Computed values

Formula, Space group, Theory, Remark, net spin moment [μB/atom]
Ca₃N₂, P-3m1, r2SCAN, -, 0.0
Gd₃InO₆, Ia-3, r2SCAN+rVV10, -, 0.0
ZnPdF6, R-3, r2SCAN, -, 0.0
Zr6CoGa2, P-62m, r2SCAN, the magnetic order is undecided, 0.1
C14 Nb₂Co₃Si, -, r2SCAN, the magnetic order is undecided, 0.0
InSbSe3, Cmc21, rev-vdW-DF2, -, 0.0
ThMg₁₆Al₁₂, I-43m, r2SCAN, -, 0.0
Ca₃GeN, Pm-3m, r2SCANh, the magnetic order is undecided, 0.1
AgP₁₅, P-1, r2SCAN+rVV10, -, 0.0
Ag₈Hg₄Sn₃TcSe₁₆, Cm, r2SCAN+rVV10, the magnetic order is undecided, 0.0
Sc₆O, P-31m, PBEsol, -, 0.0
Cs₂PtC₂H₂, C2/m, r2SCAN, -, 0.0
LiSr₈, I4/mmm, r2SCAN, -, 0.0
YAl26P27, F-43m, B3LYP, -, 0.0
BaSrAuGe3, Fmmm, r2SCAN, -, 0.0
Mg₂₄Zn₄Ni₃GeO₃₂, I4/mmm, r2SCAN+U, the magnetic order is undecided, 0.0